Calculated properties

- Na3Bi2ScS6 (sodium bismuth scandium sulfide) (C2/m, #12): r2SCAN mh at 2° to [100] 0.30 mₑ, b-axis hole mass mh,b 0.73 mₑ, valence-band hole effective mass at an angle of 2° to the reciprocal axis c* 2.2 mₑ
- PbZn2(BO3)2 (Pccn, #56): r2SCAN hole effective mass along c 1.2 mₑ, b-axis hole mass mh,b 4.7 mₑ, hole effective mass along the a axis 5.2 mₑ
- Rb2Ca2Si3O9 (Pc, #7): r2SCAN mh at 4° to [100] 15 mₑ
- C20H16Cl4 (P-1, #2): r2SCAN+rVV10 hole effective mass at 34° from the normal to the bc plane 4.5 mₑ, m*h (19° off [110]) 8.7 mₑ, m*h (21° off [01−1]) 26 mₑ
- CsMn2SbCl8 (R32, #155): r2SCAN+U+rVV10 ab-plane hole mass 8.8 mₑ, hole effective mass along c 9.9 mₑ
- CuAsS2 (Pnma): r2SCAN+rVV10 b-axis hole mass mh,b 0.40 mₑ, hole effective mass along the a axis 1.7 mₑ, hole effective mass along c 3.6 mₑ
- Cs2PuO2(OH)2 (P-1): r2SCAN hole effective mass along the a axis 2.9 mₑ
- Ca4Mg4O(PO4)4F3 (C2, #5): r2SCAN m*h (10° off [10−1]) 8.7 mₑ, b-axis hole mass mh,b 15 mₑ, m*h (27° off [101]) 16 mₑ
- Cs3Bi2P3S12 (P21/c, #14): r2SCAN+rVV10 b-axis hole mass mh,b 0.95 mₑ, mh at 2° to [100] 37 mₑ
- Ca3MnO4 (Pmmm): r2SCAN+U hole effective mass along the a axis 1.7 mₑ, hole effective mass along c 4.1 mₑ
- C3H16N2O8P2 (C2/c, #15): r2SCAN+rVV10 b-axis hole mass mh,b 22 mₑ, mh at 10° to [100] 28 mₑ
- PbReO4I (Pmn21): r2SCAN hole effective mass along the a axis 0.30 mₑ, hole effective mass along c 1.3 mₑ
- Te2SO4F6 (P212121, #19): r2SCAN b-axis hole mass mh,b 1.9 mₑ, hole effective mass along the a axis 4.3 mₑ, hole effective mass along c 5.9 mₑ
- CmBO3 (Pnma, #62): r2SCAN b-axis hole mass mh,b 0.81 mₑ, hole effective mass along c 0.98 mₑ, hole effective mass along the a axis 14 mₑ
- CsYSnCl6 (cesium yttrium tin chloride) (P312, #149): r2SCAN+rVV10 ab-plane hole mass 7.0 mₑ, hole effective mass along c 33 mₑ
- C13H15NO3 (Cc, #9): r2SCAN+rVV10 hole effective mass along c 15 mₑ
- Ba5Nb2O10 (Cmc21): r2SCAN hole effective mass along c 9.6 mₑ
- EuAsO2I (P21/m, #11): r2SCAN b-axis hole mass mh,b 26 mₑ
- Ga3AsSe3 (Cm, #8): r2SCAN+rVV10 b-axis hole mass mh,b 0.30 mₑ, effective hole mass mh parallel to [10−1] 3.3 mₑ, valence-band hole effective mass at an angle of 24° to the reciprocal axis c* 4.5 mₑ
- Rb2MoOBr5 (I4mm, #107): r2SCAN+U+rVV10 ab-plane hole mass 1.7 mₑ, hole effective mass along c 0.89 mₑ
- NaTm(CO3)2 (C2/c, #15): r2SCAN m*h (11° off [101]) 1.8 mₑ, b-axis hole mass mh,b 1.9 mₑ, m*h (6° off [10−1]) 17 mₑ
- C6H10Ba2O12S2 (P21/m, #11): r2SCAN+rVV10 valence-band hole effective mass at an angle of 6° to c 16 mₑ, hole effective mass at 6° from the normal to the bc plane 22 mₑ, b-axis hole mass mh,b 46 mₑ
- Cu2PdF6 (copper palladium fluoride) (C2/c, #15): r2SCAN valence-band hole effective mass at an angle of 5° to c 10 mₑ
- ilmenite-type KSbO3: r2SCAN ab-plane hole mass 7.2 mₑ, hole effective mass along c 15 mₑ
- BeCN2 (I-42d, #122): r2SCAN ab-plane hole mass 4.7 mₑ, hole effective mass along c 0.84 mₑ
- PaNbO5 (protactinium niobium oxide) (P2221, #17): r2SCAN hole effective mass along the a axis 0.98 mₑ, hole effective mass along c 2.2 mₑ, b-axis hole mass mh,b 40 mₑ
- Mg-Bi compound MgBi (P212121, #19): r2SCAN+rVV10 b-axis hole mass mh,b 0.27 mₑ, hole effective mass along the a axis 0.40 mₑ, hole effective mass along c 0.88 mₑ
- SrHfSi2O7 (C2, #5): r2SCAN m*h (8° off [10−1]) 2.5 mₑ, m*h (15° off [101]) 4.5 mₑ, b-axis hole mass mh,b 6.5 mₑ
- LuBi2O4Cl (P4/mmm): r2SCAN ab-plane hole mass 0.67 mₑ
- Cs3BiF6 (cesium bismuth fluoride) (P21/c, #14): r2SCAN b-axis hole mass mh,b 3.6 mₑ, mh at 2° to [100] 4.0 mₑ, valence-band hole effective mass at an angle of 2° to the reciprocal axis c* 5.0 mₑ
- Rb3PuSb2Te6 (C2/m, #12): r2SCAN+rVV10 hole effective mass along the a axis 1.4 mₑ, b-axis hole mass mh,b 39 mₑ
- CaGa2Te4 (calcium gallium telluride) (I422, #97): r2SCAN+rVV10 ab-plane hole mass 0.84 mₑ, hole effective mass along c 0.18 mₑ